Simulation summary

Formula	Symmetry	Functional	Plasma frequency ωp [eV]	Fermi velocity vF (rms) [×10⁵ m/s]	Product of electrical resistivity ρ and carrier mean free path λ [×10⁻¹⁶ Ω m²]	Minimum unscreened plasma frequency [eV]	Maximum plasma energy ħω_p [eV]	Best-axis ρλ [×10⁻¹⁶ Ω m²]
tetragonal SrRhSn3	I4mm, no. 107	r²SCAN	3.86	6.46	22.1	3.55	4.42	17.1